{"formula": "columbite-type MgNb₂O₆", "case": "fluorine atom occupying an oxygen lattice site, Wyckoff position 8d at (0.08, 0.12, 0.59)", "xc": "HSE06 hybrid DFT", "(1+/0) level relative to the valence band maximum [eV]": 3.86, "(1+/0) level's depth below the conduction band minimum [eV]": 1.45, "(0/1-) level relative to the valence band maximum [eV]": 4.20, "(0/1-) level's depth below the conduction band minimum [eV]": 1.11}
{"formula": "AgMg2InTe4", "sg": "I-42m", "case": "interstitial H", "xc": "HSE06 hybrid DFT", "(1+/1-) level relative to the valence band maximum [eV]": 1.29, "(1+/1-) level's depth below the conduction band minimum [eV]": 0.77}
{"formula": "KO₂Sc", "sg": "R-3m, No. 166", "case": "carbon atom occupying an oxygen lattice site", "xc": "r2SCAN with HSE06 band edges", "remark": "further charges may be stable", "(4+/0) level relative to the valence band maximum [eV]": 2.27, "(4+/0) level's depth below the conduction band minimum [eV]": 3.10, "(0/1-) level relative to the valence band maximum [eV]": 3.25, "(0/1-) level's depth below the conduction band minimum [eV]": 2.12, "(1-/2-) level relative to the valence band maximum [eV]": 3.85, "(1-/2-) level's depth below the conduction band minimum [eV]": 1.51}
{"formula": "BiO₁₉Ta₇", "sg": "P-6c2, No. 188", "case": "tantalum-on-bismuth antisite defect", "xc": "r2SCAN with HSE06 band edges", "(2+/1+) level relative to the valence band maximum [eV]": 3.53, "(2+/1+) level's depth below the conduction band minimum [eV]": 0.88, "(1+/0) level relative to the valence band maximum [eV]": 4.35, "(1+/0) level's depth below the conduction band minimum [eV]": 0.07}